Task: estimate the HISS result for a vacancy on the Si site near the SiO2-on-4H-SiC(1-100) interface (2.8 Å into the 4H-SiC from interface 1, at a site bonded to 4 C, Fermi level at the VBM of 4H-SiC, against Si) (remark: one site in one model; the defect moves or rebonds away from this site; not checked against measurements).
Answer: formation energy (q = +2) 4.35 eV, formation energy (q = +1) 5.67 eV and formation energy (q = 0) 8.05 eV

Q: What does r²SCAN+rVV10 give for an interstitial O atom close to the interface of amorphous Al2O3 with single-layer MoS2 (0.4 Å into the monolayer MoS2 from interface 1, bonded to 1 S at charge 0, bonded to 2 Al + 1 H at charge -2, Fermi level at the VBM of monolayer MoS2, against O2 molecules) (remark: one site in one model; includes a wider rearrangement of the stack; the defect moves or rebonds away from this site; not converged with the cell's size; not checked against measurements)?
A: The formation energy (q = 0) is -0.50 eV.